Formula, Space group, System, Method, Remark, Result
NiAs-type ScTe, P63/mmc, "(10-11) surface, ending in half a plane of Sc over Te", r2SCAN+rVV10, -, work function 2.67 eV
monoclinic hafnium(IV) oxide, -, "migration of the carbon interstitial, -2 charge state", r2SCAN meta-GGA, this method missed its lab check, ΔEm for migration in the (1 0 0) plane 2.09 eV